Simulation summary

At the optB86b-vdW level, the ZrS2/Ga2Se3 heterobilayer with polar α-In2Se3-type Ga2Se3 (1×1 on 1×1 cells, the polar layer strained to fit, as the polar layer's dipole switches from away from ZrS2 to toward it) (remark: not checked against measurements; rough, as the gap is nearly or fully closed; sensitive to the choice of valence shells) shows a ΔE per unit area of -1.19 meV/Å².